Compound; Symmetry; Case; Theory; Remark; Result
HfO2/SiO2 on Si0.75Ge0.25(001) strained to Si; -; "Si atom (bonded to 1 O at 1.65 Å, 2 Si at 2.32 to 2.35 Å and 1 Sb at 2.63 Å; bonded to the added Sb; 0.6 Å into the Si0.75Ge0.25 from the Si0.75Ge0.25/SiO2 interface at the channel's lower face) at a Si dangling bond (backed by two Ge and one Si) with Sb in place of the Si (charge 0; 0.2 Å into the Si0.75Ge0.25 from the Si0.75Ge0.25/SiO2 interface at the channel's lower face) in a stack"; r2SCAN ΔSCF on HSE06 geometries; "atoms' shifts narrowly missed their lab check; one small model of the interface; the alloy is an ordered stand-in; the frozen core made Si's shifts 12% too large in test molecules"; core-level Si 2p binding-energy shift (relative to the same atom without the defect) -0.01 eV
aqueous-phase conversion of H3PO4 and SiF3(OGa(OH)2(H2O)) to SiF3(OP(O)(OH)2) and Ga(OH)3(H2O); -; undissociated solutes at 1 mol L⁻¹ in pure water, no explicit solvent molecules; r2SCAN-D4/SMD//B3LYP-D4; checked against only a few measurements; Gibbs energy of reaction at 25 °C 45.2 kJ/mol
amorphous phase of In-Ga-Zn-O with 1:1:2 cation stoichiometry; -; "Zn atom (bonded to 4 O; 3.43 Å from the defect) at an O vacancy (charge 0; the missing O was bonded to 2 In and 2 Zn; nearest metals Zn at 1.6 Å, In at 1.9 Å, In at 2.4 Å, Zn at 2.6 Å and Ga at 3.3 Å)"; LAK on r2SCAN geometries; "such values missed their lab check; a learned potential made the glass"; quadrupole coupling C_Q of ⁶⁷Zn -23.9 MHz
sapphire (aluminum(III) oxide); -; Hg_Al center, charge 0, spin 1/2, about C1 symmetry, nucleus: O with 4 Al at 1.84 to 2.00 Å, 6.01 Å from the atom with the most spin; PBEsol on HSE06 geometries; -; "isotropic ¹⁷O hyperfine coupling a -6.19 MHz; axial ¹⁷O hyperfine coupling b (A∥ = a + 2b) -4.41 MHz; quadrupole coupling eQVzz/h of ¹⁷O 2.02 MHz; net spin on the atom (in its Voronoi cell) 0.026 electrons"
cubic Y2O3; Ia-3; Ge on Y's site next to N on O's site, charge -2, C1 symmetry; DFT (r2SCAN); -; "bond length N-Ge (at the defect) 1.853 Å; net spin moment 0 μB"
TiB2; P6/mmm; (10-10) surface, AlB2-type structure, 15.7 Å slab, relaxed in the 1×1 cell, cut between atomic planes 0.87 Å apart, with B outermost on one side and Ti on the other, on the side cut with Ti outermost, for the Ti atom 2.50 Å below the outermost atom; DFT (r2SCAN); r2SCAN probably overstates the clean faces' magnetism; "outward displacement from the bulk site 0.01 Å; lateral displacement from the bulk site 0.00 Å; Bader charge 1.51 e; shortest Ti-B distance 2.38 Å"
In_Hf defect near the interface between amorphous HfO2 and the amorphous InGaZnO4 beneath it; -; 0.4 Å from interface 1 in a-HfO2, coordinated by 6 O; TASK; "one site in one model; includes a wider rearrangement of the stack; involves a charge at which the stack's own anions bond to each other; not converged with the cell's size; the same calculation in HSE06 missed its lab check"; transition level above valence band of amorphous InGaZnO4 (+1/-1) 0.72 eV
amorphous In-Zn-O with In:Zn = 1:1; -; O atom (bonded to 2 In and 1 Zn at 1.90 to 2.09 Å), quenched sample no. 6, free of defects; HSE06 on r2SCAN geometries; "such values missed their lab check; a learned potential made the glass"; quadrupole coupling C_Q of ¹⁷O 5.26 MHz